Simulation summary

compound  symmetry  method  magnetization M [μB per atom]
K₃PuSb₂Se₆  C2/m, no. 12  r²SCAN+rVV10  0.00